DFT results

AlReSi in #129
functional: hybrid DFT (HSE06)
formation energy: -0.61 eV atom⁻¹